DFT results

An O atom (bonded to 1 In, 1 Ga and 1 Zn; 3.51 Å from the defect) at interstitial H (charge +1; as a hydroxyl; nearest metals In at 2.3 Å, Ga at 2.6 Å, In at 2.6 Å, In at 2.7 Å and Ga at 2.9 Å) in amorphous InGaZnO_x (In/Ga/Zn molar ratio 2/2/1) was studied in HSE06 on r²SCAN geometries (remark: such values missed their lab check; a learned potential made the glass), where its ¹⁷O quadrupolar coupling constant C_Q equals 5.91 MHz. An O atom (bonded to 1 In, 1 Ga and 2 Zn; to 1 In, 1 Ga and 1 Zn without the defect; 2.92 Å from the defect) at an O vacancy holding one H (charge +1; as H on metal; the missing O was bonded to 1 In, 1 Ga and 2 Zn; nearest metals Zn at 1.7 Å, Zn at 1.8 Å, Ga at 2.1 Å, In at 3.0 Å and Zn at 3.2 Å) in amorphous InGaZnO4 (cooled at 3 K/ps) was studied in r2SCAN (remark: such values missed their lab check; a learned potential made the glass; includes a lasting rearrangement of the glass), where its ¹⁷O quadrupolar coupling constant C_Q equals -2.26 MHz and its electric-field-gradient (EFG) asymmetry η equals 0.47. An O atom (bonded to 2 In, 1 Ga and 1 Zn at 1.82 to 2.40 Å) in amorphous InGaZnO_x (In/Ga/Zn molar ratio 2/1/2) (quenched structure 1, no defects) was studied in r2SCAN (remark: such values missed their lab check; a learned potential made the glass), where its ¹⁷O quadrupolar coupling constant C_Q equals 3.36 MHz and its electric-field-gradient (EFG) asymmetry η equals 0.53. Within r2SCAN, an O atom (bonded to 3 In; 2.97 Å from the defect) at an O vacancy (charge +2; the missing O was bonded to 4 In; nearest metals In at 2.5 Å, In at 2.6 Å, In at 2.6 Å, In at 2.8 Å and In at 3.3 Å) in amorphous In2O3 (remark: such values missed their lab check; a learned potential made the glass) is found to have a ¹⁷O quadrupolar coupling constant C_Q of 3.52 MHz and an electric-field-gradient (EFG) asymmetry η of 0.59.